DFT results

HSE06 on r²SCAN geometries run on a-InGaZnO4 at a low density of 4.75 g/cm³, Zn atom (bonded to 4 O; 3.52 Å from the defect) at an O vacancy (charge +2; the missing O was bonded to 1 In and 2 Ga; nearest metals In at 2.5 Å, Ga at 2.6 Å, Ga at 2.8 Å, Zn at 3.3 Å and Zn at 3.3 Å) (remark: such values missed their lab check; a learned potential made the glass) finished: nuclear quadrupole coupling constant C_Q of ⁶⁷Zn = 46.0 MHz